{"compound": "Fr3RbCu3Ag", "space_group": "Fmmm", "method": "HSE06", "energy of formation [eV/atom]": 0.39}
{"compound": "CaZnP", "space_group": "C2/m", "method": "r2SCAN", "energy of formation [eV/atom]": -0.89}
{"compound": "CaZnGe", "space_group": "#194", "method": "r2SCAN+rVV10", "energy of formation [eV/atom]": -0.63}
{"compound": "La5GaSe4", "space_group": "I4/m", "method": "N12", "remark": "doubtful: it includes the strain energy of another functional's geometry", "energy of formation [eV/atom]": -1.65}
{"compound": "La6RhSn2", "space_group": "P-62m", "method": "PBEsol", "energy of formation [eV/atom]": -0.60}
{"compound": "Mg5HfAu6", "space_group": "C2/m", "method": "r2SCAN", "energy of formation [eV/atom]": -0.59}
{"compound": "YZrCo2", "space_group": "#123", "method": "r2SCAN-L", "remark": "doubtful: it includes the strain energy of another functional's geometry", "energy of formation [eV/atom]": -0.28}
{"compound": "CoSe2", "space_group": "#12", "measured": "CoSe2 (Pa-3): formation enthalpy = -105.5 kJ/mol (298.15 K, selected mean of calorimetric and electrochemical cell values)", "method": "HSE06", "remark": "doubtful: it includes the strain energy of another functional's geometry", "energy of formation [eV/atom]": -0.29}
{"compound": "Ni2Se3", "space_group": "#167", "method": "r2SCAN", "energy of formation [eV/atom]": -0.30}
{"compound": "ordered ZnGeP1.5Sb0.5", "space_group": "#5", "method": "r2SCAN", "energy of formation [eV/atom]": -0.19}
{"compound": "LaTeSe2O", "space_group": "#129", "method": "r2SCAN", "energy of formation [eV/atom]": -1.76}
{"compound": "RbNa2H3", "space_group": "Immm", "method": "PBEsol", "energy of formation [eV/atom]": -0.19}